First-principles data

BaAgCuSe₂ (Cmme) by r2SCAN meta-GGA => hole effective mass m_h* harmonically averaged over directions 0.577 m0
ordered Hf₀.₅Zr₁.₅NiGeSi (Cm), under an applied pressure of 5 GPa by DFT-LDA => calculated E_g 0.0 eV
LaSc₃O₆ (Imm2) by SCAN => conduction-band effective mass 2.12 m0
Ti3WCN2 (Imm2) by revTPSS (remark: doubtful: it includes the strain energy of another functional's geometry) => ΔH_f -1.1 eV/atom